{"compound": "MgNa2SnSe4", "space_group": "I-4", "method": "PET-MAD-S 1.6 (machine-learned potential)", "lowest ω_opt(Γ) (< 0 if imaginary) [cm⁻¹]": 54.00}
{"compound": "La₂ScTe", "space_group": "Cmme", "method": "PET-MAD-S 1.6 (machine-learned potential)", "lowest ω_opt(Γ) (< 0 if imaginary) [cm⁻¹]": -102.6}
{"compound": "ordered Sn₀.₅Ge₀.₅Pb₂", "space_group": "Cm", "method": "PET-OMAD-S (machine-learned potential)", "lowest ω_opt(Γ) (< 0 if imaginary) [cm⁻¹]": 19.58}
{"compound": "Sr₂NiPtO₆", "space_group": "P3̄m1", "method": "PBEsol", "lowest ω_opt(Γ) (< 0 if imaginary) [cm⁻¹]": 64.78}
{"compound": "Li₂HCl", "space_group": "R3̄m", "method": "PET-OMat-S (machine-learned potential)", "lowest ω_opt(Γ) (< 0 if imaginary) [cm⁻¹]": 176.3}
{"compound": "Ta5W2", "space_group": "R-3m", "method": "PET-MAD-S 1.6 (machine-learned potential)", "lowest ω_opt(Γ) (< 0 if imaginary) [cm⁻¹]": 86.40}
{"compound": "CaF2-type NiSi₂", "system": "(001)-plane biaxial strain: +1.5%", "method": "LDA", "lowest ω_opt(Γ) (< 0 if imaginary) [cm⁻¹]": 305.2}
{"compound": "CoNiCu₆", "space_group": "P4/mmm", "method": "PET-OMat-S (machine-learned potential)", "lowest ω_opt(Γ) (< 0 if imaginary) [cm⁻¹]": 119.9}